Calculated properties

Calculations on the reaction cyclo[C(CH(CH3)2)CHCH2C(CH3)CHCH]* → cymene* + H* on Ru(0001) (cymene: p-cymene) with RPBE//rev-vdW-DF2 yield an activation barrier from the adsorbed reactant of 0.47 eV. Calculations on the reaction CH3NH2* → CH3* + NH2* on Ni/Si-terminated NiSi(010) (axes b < a < c) with optB88-vdW//rev-vdW-DF2 (remark: the same calculation in rev-vdW-DF2 missed its lab check) yield an activation barrier from the adsorbed reactant of 1.91 eV and an energy of the transition state relative to the gas-phase reactant of 0.50 eV. Calculations on BO* dissociation to B* and O* on the Rh(111) surface with RPBE//rev-vdW-DF2 yield an activation barrier from the adsorbed reactant of 2.53 eV. Calculations on CH₃NCHO(ads) → CH₃NCO(ads) + H(ads) on the Cu(111) surface with rev-vdW-DF2 (remark: this method missed its lab check) yield an activation barrier from the adsorbed reactant of 1.33 eV.